First-principles data

* Mn-Co-Ni compound Mn<sub>2</sub>Co<sub>3</sub>Ni<sub>3</sub> (Pmm2): DFT (PBE) D(E) averaged from about 0.2 eV below to about 0.2 eV above E<sub>F</sub> 1.464 states/eV per atom, DOS spin polarization near E<sub>F</sub> 47.68 %, maximum local spin moment 2.394 Bohr magnetons
* ZrTaSi4 (F222): PBE+SOC D(E) averaged from about 0.2 eV below to about 0.2 eV above E<sub>F</sub> 0.214 states/eV per atom
* Bi3InN4 (Pmmm): DFT (PBEsol) D(E) averaged from about 0.2 eV below to about 0.2 eV above E<sub>F</sub> 0.099 states/eV per atom
* copper gallium fluoride (CuGaF<sub>4</sub>) (R-3m): DFT (PBEsol) (remark: doubtful) D(E) averaged from about 0.2 eV below to about 0.2 eV above E<sub>F</sub> 0.317 states/eV per atom, DOS spin polarization near E<sub>F</sub> -60.68 %
* bismuth ruthenium iron oxide (Bi<sub>2</sub>RuFeO<sub>6</sub>) (R3): DFT (PBEsol) D(E) averaged from about 0.2 eV below to about 0.2 eV above E<sub>F</sub> 0.674 states/eV per atom, maximum local spin moment 3.598 Bohr magnetons
* nickeline (NiAs), at 5 GPa: DFT-LDA D(E) averaged from about 0.2 eV below to about 0.2 eV above E<sub>F</sub> 0.511 states/eV per atom
* B<sub>3</sub>SbN<sub>2</sub>As<sub>2</sub> (P3m1), on the lattice of B3AlN2As2: r2SCAN meta-GGA D(E) averaged from about 0.2 eV below to about 0.2 eV above E<sub>F</sub> 0.147 states/eV per atom
* Au-Ag-In-Sn compound AuAgIn<sub>2</sub>Sn<sub>6</sub> (C2), on the lattice of AuCuIn2Sn6: PBE+rVV10L (remark: doubtful) D(E) averaged from about 0.2 eV below to about 0.2 eV above E<sub>F</sub> 0.409 states/eV per atom